{"formula": "orthorhombic In2Mg4Pt3Rh3", "sg": "Pmma, no. 51", "case": "m/n superlattice, m = 2, n = 2", "xc": "PET-OMat-S (machine-learned potential)", "volume [Å³/atom]": 16.2}